| Crystal | Case | Theory | Remark | Log10 of the rate constant of crossing the barrier in s⁻¹ (from the adsorbed state, 100 °C) | Log10 of the rate constant of crossing the barrier in s⁻¹ (from the adsorbed state, 200 °C) | Log10 of the rate constant of crossing the barrier in s⁻¹ (from the adsorbed state, 300 °C) | Log10 of the rate constant of crossing the barrier in s⁻¹ (from the adsorbed state, 400 °C) |
|---|---|---|---|---|---|---|---|
| H-terminated Si(100)-(2×1) with one H per dimer atom | reaction Si-H* + Hf(NEt2)4 → Si-Hf(NEt2)3* + HNEt2 (ligand exchange on a hydrogen-ended surface), A = 1.18 nm² per surface cell | transition-state theory on rev-vdW-DF2//r²SCAN+rVV10 | not checked against measurements; a lower path may exist; crowded by its periodic images | 4.2 | 6.1 | 7.3 | 8.1 |